perovskite TlCrO3 by DFT-r2SCAN -> weak magnetisation μ0M 5.0 mT
orthorhombic LuFeO3 by r2SCAN+U -> weak magnetisation μ0M 11.2 mT
NaCa3OsO6 (R-3c, rhombohedral) by DFT-r2SCAN -> weak magnetisation μ0M 0 mT
MgTiMo2O6 (Imm2, orthorhombic) by r2SCAN+U -> weak magnetisation μ0M 33.0 mT
SrTcO3 (Pnma) by DFT-r2SCAN -> weak magnetisation μ0M 7.6 mT